Calculated properties

crystal & symmetry & method & volume [Å3/atom] \\
\hline
TaMo & P4/nmm & AM05 & 16 \\